Simulation summary

Task: estimate the RPBE result for vacancy-trapped phosphorus in Co (space group P6_3/mmc) (ferromagnetic state) (remark: not checked against measurements).
Answer: log10 of the vacancy-to-host-atom ratio at which half of the phosphorus is trapped at 100 °C -56.1, log10 of the vacancy-to-host-atom ratio at which half of the phosphorus is trapped at 400 °C -31.2 and log10 of the vacancy-to-host-atom ratio at which half of the phosphorus is trapped at 800 °C -19.7

Task: estimate the RPBE on rescaled r2SCAN geometries result for P bound to the N vacancy in titanium nitride (TiN) (space group Fm-3m) (remark: not checked against measurements; the small cell strains the interstitial, raising its energy).
Answer: log10 of the vacancy-to-host-atom ratio at which half of the phosphorus is trapped at 100 °C -83.5, log10 of the vacancy-to-host-atom ratio at which half of the phosphorus is trapped at 400 °C -45.9 and log10 of the vacancy-to-host-atom ratio at which half of the phosphorus is trapped at 800 °C -28.5

Task: estimate the r²SCAN result for P trapped at a vacancy of Ti in Ti2N (space group P42/mnm) (remark: not checked against measurements; the lowest interstitial has a host atom off its site, which may take a high barrier to reach; in the undisturbed crystal it would dissolve less, bind to vacancies more strongly and perhaps move faster).
Answer: log10 of the vacancy-to-host-atom ratio at which half of the phosphorus is trapped at 100 °C -19.0, log10 of the vacancy-to-host-atom ratio at which half of the phosphorus is trapped at 400 °C -10.8 and log10 of the vacancy-to-host-atom ratio at which half of the phosphorus is trapped at 800 °C -7.0

Q: What does RPBE on rescaled r2SCAN geometries give for P trapped at a vacancy of N in HfN (space group Fm-3m) (remark: not checked against measurements; the small cell strains the interstitial, raising its energy)?
A: The log10 of the vacancy-to-host-atom ratio at which half of the phosphorus is trapped at 100 °C is -72.5, the log10 of the vacancy-to-host-atom ratio at which half of the phosphorus is trapped at 400 °C is -39.9 and the log10 of the vacancy-to-host-atom ratio at which half of the phosphorus is trapped at 800 °C is -24.8.

Q: What does r²SCAN give for P bound to the O vacancy in ruthenium oxide (RuO2) (space group P4_2/mnm) (remark: not checked against measurements; run without spin, though r2SCAN would give the crystal moments)?
A: The log10 of the vacancy-to-host-atom ratio at which half of the phosphorus is trapped at 100 °C is -27.8, the log10 of the vacancy-to-host-atom ratio at which half of the phosphorus is trapped at 400 °C is -15.5 and the log10 of the vacancy-to-host-atom ratio at which half of the phosphorus is trapped at 800 °C is -9.8.